DFT results

melt-quenched amorphous InGaZnO4 (quench rate 3 K/ps), O atom (bonded to 1 In and 2 Ga; 3.98 Å from the defect) at an O vacancy (charge +2; the missing O was bonded to 2 In and 2 Ga; nearest metals Ga at 2.0 Å, Ga at 2.3 Å, In at 2.5 Å, In at 2.5 Å and Ga at 3.0 Å) by HSE06 on r2SCAN geometries (remark: such values missed their lab check; a learned potential made the glass) => ¹⁷O C_Q 5.39 MHz